Calculated properties

Crystal & Space group & Case & Theory & Remark & Result \\
\hline
Al_Hf + V_O complex at the (110)-plane 180° domain wall in Pca2₁ orthorhombic Hf$_{0.5}$Zr$_{0.5}$O$_2$ & - & tetragonal distortion pattern reversed, polar layers aligned, cation layers alternating along c, charge state +1, defect pair at (0, 0, 0) and (0.25, -0.25, 0.25) in the nonpolar parent cell, 3-fold coordinated O site, wall area 74 Å² per pair & r2SCAN+rVV10 & - & distance from Al to its nearest bonded neighbor at the lowest-energy domain-wall site 1.83 Å; net Bader charge of Al at its preferred position at the wall 2.59 e; shortest bond length of Al in the energetically favoured domain 1.82 Å; Q$_B$(Al), lower-energy domain 2.59 e \\
molecular O$_2$ at an interstitial site in a-InGaZnO$_4$ & - & void-adjacent site where it sits as triplet O$_2$ in charge state 0, neither O bonded to a metal, E$_F$ at the CBM, relative to O$_2$ gas & HISS & a learned potential made the glass; not checked against measurements, and a related check on crystals missed; without dispersion; one site in one model & E$_{form}$, charge state 0 0.19 eV \\
isolated Ar⁰–Re⁰ atom pair & - & lowest-energy state found, with respect to the isolated atoms & scalar-relativistic Hartree-Fock & not checked against measurements & interaction energy at a separation of 0.7 Å 602.9 eV; interaction energy at a separation of 0.8 Å 369.5 eV; interaction energy at a separation of 0.9 Å 230.9 eV \\
a-InZnO (In:Zn = 1:3) & - & Zn atom (neighbours O at 1.98, 1.99, 2.00 and 2.01 Å; nearest metal Zn at 2.81 Å), quenched sample no. 4, free of defects & DFT (r2SCAN) & not checked against measurements; a learned potential made the glass & Zn 1s binding energy shift in the initial-state approximation, relative to the Zn mean in the pristine film -0.27 eV \\
threefold-coordinated Ga with a dangling bond, bonded to two As and one O, near the interface of Al$_2$O$_3$ on the cation-terminated In$_{0.5}$Ga$_{0.5}$As(001) surface & - & 0.5 Å into the In0.5Ga0.5As from interface 2, the lower cation-terminated (001) face of In0.5Ga0.5As against Al2O3, total charge 0, reaction: among the atoms of Ga• + HF, a step that breaks In-As, In-F, Al-O and O-H and forms Ga-F, In-H and Al-F & DFT (r2SCAN) & one path at one site in one model; not checked against measurements & ΔE of reaction, isolated reactants to isolated products 0.42 eV \\
solution equilibrium [Ru(H$_2$O)$_6$]^3+ + C$_{10}$H$_8$N$_2$ <=> [Ru(C$_{10}$H$_8$N$_2$)(H$_2$O)$_4$]^3+ + 2 H$_2$O with water as the solvent & - & ligand, in any protonation state: 2,2′-bipyridine & PBE0-D3(BJ)/SMD//B3LYP-D4 with no outer waters & the same calculation in ωB97M-V/SMD missed its lab check; the method's mean absolute error on like measurements is 8.8 log units & log K for binding at 25 °C 29.4 \\
tetragonal P42/nmc ZrO$_2$ co-doped with Ta on 3.12% of cation sites and N on 1.56% of anion sites & - & fully relaxed, single Zr$_{31}$TaO$_{63}$N SQS & r2SCAN+rVV10 & not checked against measurements & K$_{VRH}$ 188 GPa; isotropic aggregate shear modulus, (G$_V$ + G$_R$)/2 71 GPa \\
3C-SiC & F-43m & Hf replacing Si, charge-neutral & HSE06 (partly with r2SCAN force constants) + T-matrix & not checked against measurements; from a small supercell, whose images affect the defect strongly & resonant frequency of phonon–defect scattering 3.5 THz \\
iPrOH adsorbed on β-Si3N4(0001) with 6.0 F and 6.0 NH per nm² & - & coverage 0.67 per nm², intact & rev-vdW-DF2//r2SCAN+rVV10 & not checked against measurements & E$_{ad}$ (negative values indicate attraction to the surface) -0.54 eV \\
an adlayer of CO on Si-terminated TaSi2(10-12) & - & 1.53 nm² cell & optB88-vdW//rev-vdW-DF2 & not checked against measurements; at best metastable in rev-vdW-DF2; lies above a mixture of thinner and denser layers in rev-vdW-DF2 & average binding energy per adsorbate at 11.8 per nm², with negative meaning bound -0.74 eV \\
NMe3 adsorbed on fluorinated monoclinic HfO2(-111), with 18.3 F per nm² & - & molecularly adsorbed at 0.76 per nm² & RPBE-D3//r2SCAN+rVV10 & not checked against measurements; the surface is metastable, as it has a lower form; a bond of the surface opens & E$_{ad}$ (negative values indicate attraction to the surface) -0.63 eV \\
gaseous FeCp(SiH3)(CO)⁺ & - & doublet, rearranged, cation of: carbonyl(cyclopentadienyl)(silyl)iron & ωB97X-D3(BJ) & a ground state's spin is unsure & Hirshfeld charge q(Fe) 0.10 e; unpaired spin population on iron from Hirshfeld analysis 1.04 \\
gas-phase reaction Zr(NMe2)3(OMe) → Zr(NMe2)3 + OMe & - & - & CCSD(T)//PBE0-D3(BJ) & not checked against measurements & BDE_298 483.9 kJ mol⁻¹ \\
ferroelectric Pca2_1 ZrO$_2$(001) film sandwiched between Ti-terminated TiN(111) electrodes under short-circuit conditions & - & 4 cation planes thick, rock-salt TiN strained to fit the film, abrupt single-domain model, polarization counted from cubic fluorite, polarity named as it started, at the interface that the polarization points toward & r2SCAN+rVV10 & not checked against measurements; the film distorted out of its phase; the film reconstructed here & interlayer spacing between the last cation layer of the film and the first electrode layer 2.63 Å; Δz$_{buckling}$ (first electrode layer) 0.25 Å; net charge of the nearer electrode half by Bader partitioning, normalised to interface area 5.64 e/nm²; average net Bader charge of the outermost O in the film -1.42 e; height of the film's outermost O atom relative to its last cation plane 1.49 Å \\
interstitial H in non-crystalline In-Ga oxide of metal ratio In:Ga = 1:2 & - & structure 4, 180 atoms per cell, E$_F$ = E$_C$, μ = ½E(H$_2$) & DD-PBE0 & a learned potential made the glass; the activation energy is too high, to judge by measurements & sum of the lowest formation energy and the long-range migration barrier, charge +1 0.94 eV \\
Cl-terminated Si$_{0.5}$Ge$_{0.5}$(100)-(2×1) surface with one Cl per dimer atom & - & removal of one surface atom as GeCl(g), surface area of 1.23 nm² per cell & RPBE//r2SCAN+rVV10 & not checked against measurements; an upper bound; one random arrangement of the alloy & E$_{removal}$ (easiest site found, any ligands from the surface) 3.73 eV \\
cubic Y2O3 & Ia-3 & interstitial Ta & hybrid DFT (HSE06) & a lower state may be missing; this method missed its lab check & highest stable defect charge state 5 e; minimum stable charge state -1 e \\
amorphous In-Ga-Zn oxide (In:Ga:Zn = 1:1:2) & - & O atom (bonded to 2 In and 2 Zn at 1.97 to 2.22 Å), defect-free, quenched sample 3 & r2SCAN with semicore states & such values missed their lab check; a learned potential made the glass & oxygen-17 quadrupolar coupling C_Q 2.05 MHz \\
gas-phase dissociation TeMe(vinyl) → Te(vinyl) + CH3 & - & - & PBE0-D3(BJ)//ωB97X-D3(BJ) & not checked against measurements & bond dissociation energy D_0 2.21 eV \\
H at an interstitial site in amorphous In-Ga-Zn oxide (In:Ga:Zn = 4:1:1 at. ratio) & - & - & DD-PBE0 & a learned potential made the glass; not checked against measurements & RMS deviation of the transition level E(+1/-1) from its site average (only the hydride considered at q = -1) 0.14 eV \\
alpha-quartz SiO$_2$ & P3$_2$21 & O–Sn complex (O$_\text{i}$–Sn$_\text{Si}$), charge +2, spin 1, about C1 symmetry, nucleus: Si with 4 O at 1.56 to 1.92 Å, 2.77 Å from the atom with the most spin & DD-PBE0 on HSE06 geometries & the isotropic part lacks core polarization & ²⁹Si isotropic hf coupling (A$_{xx}$ + A$_{yy}$ + A$_{zz}$)/3 -7.53 MHz; ²⁹Si dipolar hyperfine coupling T (A∥ = a$_{iso}$ + 2T) -2.65 MHz \\
Ga$_2$O$_3$ in the amorphous state & - & O atom (bonded to 3 Ga; 3.89 Å from the defect) at an O vacancy (charge 0; the missing O was bonded to 2 Ga; nearest metals Ga at 1.3 Å, Ga at 1.6 Å, Ga at 3.0 Å, Ga at 3.5 Å and Ga at 3.7 Å) & LAK on r2SCAN geometries & such values missed their lab check; a learned potential made the glass; includes a lasting rearrangement of the glass & oxygen-17 quadrupolar coupling C_Q 4.77 MHz \\
gaseous P(NMe2) & - & name: (dimethylamido)phosphorus & binary-encounter-Bethe (BEB) theory on Hartree-Fock orbitals with an ωB97M-V threshold & not checked against measurements & total electron-impact ionization cross section at 8 eV 0.410 Å²; total electron-impact ionization cross section at 10 eV 1.17 Å²; total electron-impact ionization cross section at 12 eV 1.87 Å²; total electron-impact ionization cross section at 15 eV 3.03 Å²; total electron-impact ionization cross section at 20 eV 5.36 Å²; total electron-impact ionization cross section at 30 eV 8.79 Å² \\
O-site vacancy in 1:2 In:Zn amorphous oxide (cation atomic ratio) & - & model 1 (156 atoms/cell) & HISS + transition-state theory with r2SCAN prefactors & a learned potential made the glass; not checked against measurements & E$_a$(D) of the defect (q = +2, 100–400 °C) 1.36 eV; log10 of the pre-exponential factor of the diffusion coefficient in cm²/s, q = +2, from 100 to 400 °C -1.2 \\